[DFT (PBEsol)] TiGeSiN4 [Pm]: mean Ti-site bond distance (CN = 4) = 1.873 angstrom
[r2SCAN meta-GGA] MnBi2Te4, ultrathin sheet: valence band maximum below the vacuum level = 5.10 eV
[DFT (PBEsol)] TiTaC2 [R-3m], -3% biaxial strain in the (0001) plane: DOS near EF (about ±0.2 eV) = 0.291 states/eV per atom, average vF = 6.972 10⁵ m/s, strain energy Es = 39.37 meV/atom, average in-plane stress (σxx + σyy)/2 (tensile > 0) = -20.79 GPa
[DFT (PBEsol)] Suzuki phase Li6MgF8, +2% biaxial strain in the (110) plane: density = 2.582 g/cm³, mean nearest-neighbour (NN) spacing = 2.004 angstrom, minimum distance from F to its nearest neighbors = 1.946 angstrom, longest center-to-vertex distance in the F coordination polyhedron = 2.096 angstrom, strain component in the direction normal to (110) = -0.905 %
[DFT (PBEsol)] MgCdSn2O6 [R3, #146], +2% biaxial strain in the (0001) plane (remark: doubtful): hole eff. mass (directional harmonic avg.) = 2.220 m_e
[PBE+D3(BJ)] Nb2W2S7Se [Pm, #6]: minimum distance from Se to its nearest neighbors = 2.545 angstrom, longest center-to-vertex distance in the Se coordination polyhedron = 2.573 angstrom
[DFT (PBE)] YSc6InN8 [Cmmm, #65], +4.5% biaxial strain in the (001) plane, other dimensions held: mean nearest-neighbour (NN) spacing = 2.330 angstrom, minimum distance from Sc to its nearest neighbors = 2.281 angstrom, longest center-to-vertex distance in the Sc coordination polyhedron = 2.409 angstrom
[Stillinger-Weber (force field)] Cd3Zn5S5Se3 [Cm, #8]: cell volume per atom = 22.7 Å³ per atom
[PBE+D3(BJ)] ZrPt3Se8 [C2/m, #12], -1.5% uniaxial strain along [001]: longest center-to-vertex distance in the Pt coordination polyhedron = 2.597 angstrom, average transverse strain = 0.631 %
[GW (G0W0@PBE)] α-germanium telluride [R3m, #160], +1% biaxial strain in the (0001) plane: theoretical bandgap energy = 0.51 eV [observed: unstrained GeTe (R3m): optical gap = 0.8 eV (crystalline, approximate absorption edge, probably Burstein-shifted above the true gap)]
[DFT (PBEsol)] PbSnO3 [I4/m], -3% biaxial strain in the (001) plane, other dimensions held: strain energy Es = 9.243 meV/atom, average in-plane stress (σxx + σyy)/2 (tensile > 0) = -2.614 GPa
[DFT (PBE)] CaMgCo2Al8 [Cmmm, #65]: lattice constant a = 7.944 angstrom, length of lattice vector b = 14.20 angstrom, c-axis lattice parameter = 3.794 angstrom, density = 3.089 g/cm³, mean nearest-neighbour (NN) spacing = 2.524 angstrom
[r2SCAN meta-GGA] InS [Pm-3m]: DOS near EF (about ±0.2 eV) = 0.235 states/eV per atom, average vF = 11.24 10⁵ m/s, energy difference ΔE with respect to the I4/mcm phase = 342.9 meV/atom
[DFT-LDA] InGaPAs [P3m1, #156]: heat of formation = -0.26 eV atom⁻¹
[DFT-LDA] GaAlBN3 [Amm2, #38] (remark: doubtful: it includes the strain energy of another functional's geometry): heat of formation = -0.81 eV atom⁻¹
[DFT (PBEsol)] lead(II) oxide, ultrathin sheet, +0.5% biaxial strain in its plane: mean nearest-neighbour (NN) spacing = 2.323 angstrom, thickness t measured between outermost atomic centres = 2.381 angstrom, minimum distance from O to its nearest neighbors = 2.323 angstrom, longest center-to-vertex distance in the O coordination polyhedron = 2.323 angstrom